DFT results

Q: What does LDA give for Hf0.5Zr0.5O2 in the monoclinic P21/c structure with 1.56% O-site vacancies, uncompensated (polar-phase (001) in-plane lattice, ε∥ = -2%, this phase in its lowest-energy epitaxial orientation, single quasirandom Hf16Zr16O63 supercell) (remark: not checked against measurements)?
A: The min(apc, bpc, cpc) is 4.897 Å, the intermediate edge length of the pseudocubic cell is 5.093 Å and the length of the longest pseudocubic cell edge is 5.293 Å.

Task: estimate the LDA result for antipolar orthorhombic (Pbca) HfO2 with Al on 6.25% of the cation sites and compensating vacancies on 1.56% of the O sites (clamped to the polar phase's (001) plane at 0% biaxial strain, in its own lowest orientation, one quasi-random Hf30Al2O63 cell) (remark: not checked against measurements).
Answer: min(apc, bpc, cpc) 4.937 Å, intermediate edge length of the pseudocubic cell 4.959 Å and length of the longest pseudocubic cell edge 5.167 Å

Q: What does r²SCAN give for the tetragonal (P42/nmc) phase of ZrO2 doped with Y on 6.25% of cation sites, with 1.56% of the O sites vacant for charge compensation (polar-phase (111) in-plane lattice, ε∥ = -3%, this phase in its lowest-energy epitaxial orientation, single quasirandom Zr30Y2O63 supercell) (remark: not checked against measurements; the tetragonal cell is distorted, and is tetragonal only on average)?
A: The min(apc, bpc, cpc) is 5.132 Å, the intermediate edge length of the pseudocubic cell is 5.151 Å and the length of the longest pseudocubic cell edge is 5.295 Å.

Q: What does HSE06 give for Si-doped monoclinic ZrO2 (P21/c) with 3.12% of cation sites doped and uncompensated O vacancies on 3.12% of O sites (0 GPa, Zr31SiO62 quasirandom supercell, single configuration) (remark: not checked against measurements)?
A: The min(apc, bpc, cpc) is 5.157 Å, the intermediate edge length of the pseudocubic cell is 5.173 Å and the length of the longest pseudocubic cell edge is 5.329 Å.

Q: What does LDA give for Hf0.5Zr0.5O2 in the tetragonal P42/nmc phase with 6.25% tin substitution on the cation sublattice (0 GPa, Hf15Zr15Sn2O64 quasirandom supercell, single configuration) (remark: not checked against measurements)?
A: The min(apc, bpc, cpc) is 5.020 Å, the intermediate edge length of the pseudocubic cell is 5.021 Å and the length of the longest pseudocubic cell edge is 5.120 Å.

Q: What does LDA give for monoclinic (P21/c) HfO2 with Y on 12.5% of the cation sites and compensating vacancies on 3.12% of the O sites, with the dopants clustered on neighbouring sites (stress-free, Hf28Y4O62 cell) (remark: not checked against measurements)?
A: The min(apc, bpc, cpc) is 5.106 Å, the intermediate edge length of the pseudocubic cell is 5.152 Å and the length of the longest pseudocubic cell edge is 5.256 Å.

Q: What does PBEsol give for monoclinic (P21/c) Hf0.5Zr0.5O2 with Ca on 3.12% of the cation sites and compensating vacancies on 1.56% of the O sites (clamped to the polar phase's (111) plane at +3% biaxial strain, in its own lowest orientation, one quasi-random Zr16Hf15CaO63 cell) (remark: not checked against measurements)?
A: The min(apc, bpc, cpc) is 4.979 Å, the intermediate edge length of the pseudocubic cell is 5.146 Å and the length of the longest pseudocubic cell edge is 5.344 Å.

Task: estimate the r²SCAN result for tetragonal (P42/nmc) HfO2 with Zr on 50% of the cation sites, with the dopants filling adjacent cation planes in turn, normal to the polar phase's b axis (stress-free, Hf16Zr16O64 cell).
Answer: min(apc, bpc, cpc) 5.075 Å, intermediate edge length of the pseudocubic cell 5.075 Å and length of the longest pseudocubic cell edge 5.213 Å

Task: estimate the LDA result for (Gd,Sc):Hf0.5Zr0.5O2, tetragonal P42/nmc, 3.12% Gd plus 3.12% Sc cation-site substitution with compensating vacancies on 1.56% of O sites (0 GPa, Hf15Zr15GdScO63 quasirandom supercell, single configuration) (remark: not checked against measurements).
Answer: min(apc, bpc, cpc) 5.026 Å, intermediate edge length of the pseudocubic cell 5.029 Å and length of the longest pseudocubic cell edge 5.097 Å

Q: What does r²SCAN+rVV10 give for Sr-doped monoclinic ZrO2 (P21/c) with Sr on 3.12% of cation sites and charge-compensating vacancies on 1.56% of O sites (polar-phase (111) in-plane lattice, ε∥ = +3%, this phase in its lowest-energy epitaxial orientation, single quasirandom Zr31SrO63 supercell) (remark: not checked against measurements)?
A: The min(apc, bpc, cpc) is 5.011 Å, the intermediate edge length of the pseudocubic cell is 5.180 Å and the length of the longest pseudocubic cell edge is 5.370 Å.

Q: What does LDA give for HfO2:Si (6.25 cat%) in the monoclinic P21/c phase (polar-phase (111) in-plane lattice, ε∥ = +3%, this phase in its lowest-energy epitaxial orientation, single quasirandom Hf30Si2O64 supercell) (remark: not checked against measurements)?
A: The min(apc, bpc, cpc) is 4.906 Å, the intermediate edge length of the pseudocubic cell is 5.102 Å and the length of the longest pseudocubic cell edge is 5.219 Å.

Task: estimate the r²SCAN result for tetragonal (P42/nmc) Hf0.5Zr0.5O2 with La on 12.5% of the cation sites and W on 6.25% of the cation sites (stress-free, one quasi-random Hf13Zr13La4W2O64 cell) (remark: not checked against measurements; the tetragonal cell is distorted, and is tetragonal only on average).
Answer: min(apc, bpc, cpc) 5.105 Å, intermediate edge length of the pseudocubic cell 5.220 Å and length of the longest pseudocubic cell edge 5.391 Å